First-principles data

The (001) surface of W$_{2}$MoSi$_{6}$ in C222 (film 13.2 angstroms in thickness) was studied in WC, where its work function equals 4.22 eV.